Simulation summary

monoclinic intermetallic ScZr2Au6 [C2/m]; r²SCAN+SOC (remark: doubtful: it includes the strain energy of another functional's geometry); E_form: -0.71 eV atom⁻¹
tetragonal CoRhNi4Si6 (cobalt rhodium nickel silicide) [I4/mmm]; r²SCAN; reflectance at 589 nm: 52.93 %; refractive index at 589 nm: 2.589; imaginary part of the refractive index at 589 nm: 3.020; refractive index at 193 nm: 3.566; imaginary part of the refractive index at 193 nm: 2.267